First-principles data

the intermediate in the aqueous cleavage of the Ge-O bond of Ge(OH)3-OGe(OH)3 (a cluster model of GeO2) by F⁻ (1 further explicit water, etchant at 1 mol/L, associative path; at this point: adduct) was studied in ωB97M-V/SMD//B3LYP-D4, where its Ge-O Wiberg bond order (bond to the leaving group) equals 0.58, its q_IAO(central Ge) equals 1.76 e, its leaving O atom charge (IAO) equals -0.98 e and its Ge-F WBO (newly formed bond) equals 0.47. the first intermediate in the aqueous cleavage of the Ge-O bond of Ge(OH)3-OH by HF (3 further explicit waters, etchant at 1 mol/L, associative path; at this point: adduct) was studied in ωB97M-V/SMD//B3LYP-D4, where its Ge-O Wiberg bond order (bond to the leaving group) equals 0.56. the second transition state in the aqueous cleavage of the Ge-O bond of GeH3-OH by water (3 further explicit waters, in pure water, associative path; at this point: Ge-O breaks and 2 H transfers) was studied in ωB97M-V/SMD//B3LYP-D4, where its Ge-O Wiberg bond order (bond to the leaving group) equals 0.31, its q_IAO(central Ge) equals 0.79 e and its leaving O atom charge (IAO) equals -0.72 e. Within ωB97M-V/SMD//B3LYP-D4, the initial intermediate in aqueous-phase Ge–O bond breaking by HF in the Ge(OH)3–OGe(OH)3 cluster model of GeO2 (1 further explicit water, etchant at 1 mol/L, associative path; at this point: adduct) is found to have a Ge-O Wiberg bond order (bond to the leaving group) of 0.59, a q_IAO(central Ge) of 1.77 e, a leaving O atom charge (IAO) of -0.96 e and a Ge-F WBO (newly formed bond) of 0.47.